DFT results

Formula, Functional, "ΔS‡ (298 K, 1 bar, doublet path, vs. separated reactants) [J/(mol K)]", Zero-point vibrational energy contribution to the enthalpy of activation from separated reactants along the doublet path [kJ/mol]
gas-phase proton-transfer reaction RhF6 + H2O2 → Rh(OOH)F5 + HF, ωB97X-D3(BJ), -122.1, -3.7